First-principles data

With r2SCAN+rVV10, we obtain for a cubic RuAl(100)/orthorhombic PbCl2(100) junction a closest atomic contact across the interface of 2.36 Å and a potential step due to the interface dipole of -1.95 eV.
With r2SCAN+rVV10, we obtain for a cubic PdAs2(100)/cubic AlP(100) junction a closest atomic contact across the interface of 2.27 Å and a potential step due to the interface dipole of -0.0889 eV.
Calculations on an orthorhombic Mo2C(111)/tetragonal Sr4As2O(001) junction with r2SCAN+rVV10 yield a closest atomic contact across the interface of 2.55 Å and a potential step due to the interface dipole of 1.88 eV.
With r2SCAN+rVV10, we obtain for an orthorhombic SrZnO2(100)/cubic Si(111) junction, coincidence cell 2 a closest atomic contact across the interface of 1.62 Å.
With r2SCAN+rVV10, we obtain for a monoclinic MoO2(010)/monoclinic La2SiO5(010) junction a closest atomic contact across the interface of 1.91 Å and a potential step due to the interface dipole of 2.13 eV.
With r2SCAN+rVV10, we obtain for Fm-3m Ag(100) on P21/c SrBiO3(010) a closest atomic contact across the interface of 2.17 Å and a potential step due to the interface dipole of -0.343 eV.
With r2SCAN+rVV10, we obtain for a monoclinic CuAl(11-2)/cubic RbI(100) junction a closest atomic contact across the interface of 2.63 Å and a potential step due to the interface dipole of 1.42 eV.
With r2SCAN+rVV10, we obtain for a rhombohedral Ni3S2(01-12)/tetragonal Ba3In2O6(001) junction, coincidence cell 2 a closest atomic contact across the interface of 1.82 Å and a potential step due to the interface dipole of 2.21 eV.
Calculations on a cubic VIr3(110)/cubic Cu3VS4(110) junction with r2SCAN+rVV10 yield a closest atomic contact across the interface of 2.19 Å and a potential step due to the interface dipole of -0.642 eV.
With r2SCAN+rVV10, we obtain for a hexagonal LiO(0001)/trigonal SiO2(10-10) junction a closest atomic contact across the interface of 1.60 Å.
Calculations on Im-3m V(110) on Ia-3 Lu2O3(110) with r2SCAN+rVV10 yield a closest atomic contact across the interface of 1.91 Å and a potential step due to the interface dipole of 3.41 eV.
Calculations on a hexagonal CuS(0001)/monoclinic Bi2Se3O10(110) junction with r2SCAN+rVV10 yield a closest atomic contact across the interface of 2.05 Å.
Calculations on a hexagonal Re(10-10)/monoclinic ZrO2(110) junction with r2SCAN+rVV10 yield a closest atomic contact across the interface of 2.00 Å and a potential step due to the interface dipole of 1.48 eV.
Calculations on a tetragonal CoSn2(101)/cubic MgRh2O4(110) junction with r2SCAN+rVV10 yield a closest atomic contact across the interface of 1.94 Å and a potential step due to the interface dipole of -0.206 eV.
With r2SCAN+rVV10, we obtain for a hexagonal Co(0001)/trigonal Ge2As2Te5(0001) junction a closest atomic contact across the interface of 2.64 Å and a potential step due to the interface dipole of 0.957 eV.
Calculations on Im-3m Nb(100) on I4/mmm Ca4P2O(001) with r2SCAN+rVV10 yield a closest atomic contact across the interface of 2.93 Å and a potential step due to the interface dipole of 2.25 eV.